Computed values

Crystal	Space group	Method	Remark	Formation enthalpy [eV per atom]	measured
V6AgAu	Pm-3, No. 200	GGA-PBEsol	-	0.08	-
ordered Ba0.5Sr0.5BiO3	Cm, No. 8	LAK	doubtful: it includes the strain energy of another functional's geometry	-2.01	-
MoCu	R-3m, No. 166	optB88-vdW	doubtful: it includes the strain energy of another functional's geometry	0.34	-
LiAgC2	P-6m2, No. 187	WC	-	0.43	-
Sn2GePb	P-6m2, No. 187	r²SCAN	-	0.13	-
Cd3Sn2SeTe4	Imm2, No. 44	GGA-PBEsol	-	-0.31	-
Cu2In3Si2	C2/m	r²SCAN	-	0.24	-
In2AuSb	Amm2, No. 38	GGA-PBEsol	-	-0.08	-
Zn3InAlTe6	R3, No. 146	PET-OMat-S (machine-learned potential)	-	-0.44	-
Cs2TiBr4I2	Immm	LDA	-	-2.04	-
scheelite-type SrMoO4	I41/a	LDA	doubtful: it includes the strain energy of another functional's geometry	-3.03	formation enthalpy = -1549.3 kJ/mol (tetragonal, 298 K)
NbAgCu4	F-43m, No. 216	r²SCAN	-	0.10	-
FeAu4PdSb	P4/mmm, No. 123	LDA	not the ground state; doubtful: it includes the strain energy of another functional's geometry	0.18	-
Ni3Cu2	R-3m, No. 166	LDA	doubtful: it includes the strain energy of another functional's geometry	0.02	-
CoPt	Pnma, No. 62	MS-B86bl	-	-0.14	CoPt (P4/mmm): formation enthalpy = -0.139 eV/atom (ordered)
Ba2TiSnS6	P4mm, No. 99	LDA	doubtful: it relaxed to a cell whose proportions differ from the given one's by over 8%	-1.55	-
BeAg2TiTe4	Ama2	r²SCAN	-	-0.35	-
CuInTe2 (copper indium telluride)	Pm, No. 6	HSE06+D3(BJ)	doubtful: it includes the strain energy of another functional's geometry	-0.19	CuInTe2 (I-42d): formation enthalpy = -107.1 kJ/mol
Ga4Al3PAs6	R3m, No. 160	GGA-PBEsol	-	-0.38	-
Ca2LuCo7P3	I-4m2	GGA-PBEsol	-	-0.48	-
ordered Ca2IrCoAl0.5Ga0.5	C2, No. 5	MACE-MPA-0 (machine-learned potential)	-	-0.39	-
Cs3Na3Bi2	P3m1	HSE06	-	-0.40	-
Lu3NbO7	Cmcm, No. 63	GGA-PBEsol	-	-3.33	-
Mo3NbCN3	Amm2, No. 38	WC	doubtful: it includes the strain energy of another functional's geometry	-0.65	-
Mg5Ag6Ga	Immm, No. 71	PET-MAD-S 1.6 (machine-learned potential)	-	-0.19	-
Ag4In3Sn3	P2/c, No. 13	PET-OMat-S (machine-learned potential)	-	0.02	-
Rh5Fe	P4/mmm, No. 123	rMS-RPBEl	doubtful: it includes the strain energy of another functional's geometry	-0.01	-
Pb2Si5C	P3m1, No. 156	GGA-PBEsol	-	0.66	-
LaCu3O4	Pm-3n	HSE06	-	-1.33	-
FeIrMnGa	F-43m, No. 216	HSE06	-	-0.35	-
PdNiSi	P4/nmm, No. 129	optB88-vdW	doubtful: it includes the strain energy of another functional's geometry	-0.58	-
Zr8Ir5RhPd2	Cm, No. 8	GGA-PBEsol	-	-0.82	-